compound & space group & theory & avg. distance from Bi to its 9 NNs [angstrom] \\
\hline
orthorhombic Sc₄CBiPb & Cmcm, #63 & DFT-r2SCAN & 3.156 \\